{"formula": "tetragonal BaCa3Mg4", "sg": "P4/mmm", "xc": "r2SCAN", "mean atomic volume [Å^3/atom]": 33.9}
{"formula": "monoclinic Cs2Nb3O5F7", "sg": "C2/c", "xc": "r2SCAN", "mean atomic volume [Å^3/atom]": 17.9}